## surface reaction ZnCl(ads) + H(ads) → Zn(ads) + HCl(ads) on Ru(0001)
r2SCAN+rVV10//rev-vdW-DF2 results
remark: the same calculation in rev-vdW-DF2 missed its lab check
activation barrier from the separately adsorbed reactants: 1.74 eV

## AlSb (space group F-43m), interstitial Mo
r2SCAN+rVV10 with HSE06 band edges results
remark: a lower state may be missing
lowest stable charge: 0.00 e

## diamond cubic elemental silicon, substitutional N impurity next to a substitutional Pt impurity, charge 0, spin 1/2, about C1 symmetry, nucleus: Si with 3 Si at 2.35 to 2.36 Å and 1 Pt at 2.37 Å, 2.37 Å from the atom with the most spin
PBEsol on HSE06 geometries results
remark: this charge is never the stable one
net spin on the atom (in its Voronoi cell): 0.139 electrons

## gas-phase dissociation Mo(C4H6)(CO)4 → Mo(CO)4 + 1,3-C4H6, ligand: butadiene
PBE0-D3(BJ)//ωB97X-D3(BJ) results
remark: not checked against measurements
bond dissociation energy at 0 K: 2.08 eV

## interstitial O in amorphous In-Zn oxide (In:Zn = 1:2), at a site where it rests at charge 0 as a peroxide ion, with O bonded to Zn at 1.97 Å, Zn at 2.08 Å, and O bonded to In at 2.13 Å, In at 2.23 Å, Zn at 2.42 Å
DD-PBE0 results
remark: a learned potential made the glass; not checked against measurements, and a related check on crystals missed; a single hole may be bound too weakly; one site in one model
effective correlation energy U: -0.39 eV

## HNEtMe adsorbed on α-cristobalite SiO2(101) with 4.9 single silanols per nm², coverage 0.61 per nm², reacted: C3H10N (with H from the surface, unbound)
RPBE-D3//r2SCAN+rVV10 results
remark: the same calculation in r2SCAN+rVV10 missed its lab check; other products may be lower
reactive adsorption energy from the gas (negative if exothermic): -0.99 eV

## amorphous Al2O3 with 7.2 OH per nm², reaction O-H* + MoO2Cl2 → O-MoO2Cl* + HCl at a full inhibitor layer of benzotriazole (bound by benzotriazole + OH* → C6H4N3* + H2O; 3.6 per nm²), 1.11 nm² cell, gas at 10 Pa
transition-state theory on ωB97M-V//r2SCAN+rVV10 results
remark: not checked against measurements; one patch of a glass that a learned potential made; the slab has a lower form; with estimated vibrations
log10 of the net rate per site in s⁻¹, ignoring competing reactions (250 °C): -9.9
log10 of the net rate per site in s⁻¹, ignoring competing reactions (400 °C): -8.0
log10 of the net rate per site in s⁻¹, ignoring competing reactions (550 °C): -6.7

## the gas-phase dissociative ionization e⁻ + InCl2(OSiMe3) → InCl(OSiMe3) + Cl⁺ + 2 e⁻
r2SCAN-D4//ωB97X-D3(BJ) results
remark: not checked against measurements
thermochemical threshold energy at 0 K: 16.71 eV